Computed values

SnGeSi (P-3m1); r2SCAN; theoretical band gap 0.00 eV
TiPt₂S₂Se₄ (No. 156), at 1.5 GPa; r²SCAN+D3(BJ)-ATM; theoretical band gap 0.00 eV
Mg₂ZnBN₃ (No. 194), -1.5% biaxial strain in the (0001) plane; r2SCAN; theoretical band gap 1.31 eV
CePt₂Zn₃ (No. 191), -3% biaxial strain in the (0001) plane, other dimensions held; TASK; theoretical band gap 0.00 eV
NbFeNi (No. 28); HISS; theoretical band gap 0.00 eV
C₁₂H₁₀Cl₂HgN₂O₄ (No. 2), at 0.5 GPa; HSE06+D3(BJ); theoretical band gap 3.33 eV
UPt₂ (No. 63); r2SCAN; theoretical band gap 0.00 eV [measured: UPt2 (phase not stated): band gap 0 eV (a metal, no gap)]
trinickel silicide (No. 221), +3.6% shear strain between [110] and [001]; HSE06; theoretical band gap 0.00 eV [measured: unstrained Ni3Si (Pm-3m): band gap 0 eV (metallic, no gap)]
CaMg₅Se₆ (No. 12), -0.8% biaxial strain in the (100) plane; HSE06; theoretical band gap 3.04 eV
Ca₄PbO₅ (No. 79); HSE06; theoretical band gap 3.47 eV
Mg₃SiO (No. 221); PBEsol; theoretical band gap 0.00 eV
SnPd₄In (No. 65); HSE06; theoretical band gap 0.00 eV